We ran DFT-r2SCAN on Ta2TiY2PbO12 (P-1, no. 2) (partner: Ag(111)) and found that its work of adhesion to Ag(111) by r2SCAN is 1.04 J/m².
We ran DFT-r2SCAN on chalcopyrite CaGeN2 (partner: Ag(111)) and found that its work of adhesion to Ag(111) by r2SCAN is 0.71 J/m², its wetting ratio with Ag(111) by r2SCAN is 0.39 and its energy of the interface with Ag(111) by r2SCAN is 1.79 J/m².
We ran DFT-r2SCAN on ScBiCa2O6 (P2_1/c, no. 14) (partner: Ag(111), face: (1 0 0)) and found that its work of adhesion to Ag(111) by r2SCAN is 1.21 J/m².
When barium yttrium tantalate (I4/m, no. 87) (partner: Ag(111)) is calculated with DFT-r2SCAN, the work of adhesion to Ag(111) by r2SCAN is 0.39 J/m² and the wetting ratio with Ag(111) by r2SCAN is 0.22.
When Ta2BiY2LaO12 (P2/c, no. 13) is calculated with DFT-r2SCAN, the work of adhesion to Ag(111) by r2SCAN is 0.66 J/m².
We ran DFT-r2SCAN on calcium stannate (Pnma, no. 62) (partner: Ag(111), face: (0 0 1)) and found that its work of adhesion to Ag(111) by r2SCAN is 0.80 J/m² and its wetting ratio with Ag(111) by r2SCAN is 0.44.
When calcium pyroantimonate (Imma, no. 74) (partner: Ag(111)) is calculated with DFT-r2SCAN, the work of adhesion to Ag(111) by r2SCAN is 0.73 J/m².